First-principles data

- C5H11IN2OS in P-1, no. 2: r²SCAN+rVV10 energy above hull 135 meV/atom, cohesive energy 4.14 eV/atom, density 1.99 g/cm³, formation energy with spin-orbit coupling -0.275 eV/atom
- Tl5PuTe4 in C2/m, no. 12: r²SCAN+rVV10 energy above hull 33 meV/atom, cohesive energy 3.14 eV/atom, density 8.49 g/cm³, formation energy with spin-orbit coupling -0.529 eV/atom